1. RhCo3 (P4/mmm): PBEsol+SOC magnetic moment per atom 1.38 μB per atom
2. Co6Hf2ZrSi6 (Fmmm): HSE06 hybrid DFT electronic density of states near the Fermi level (within about 0.4 eV) 0.288 states/eV per atom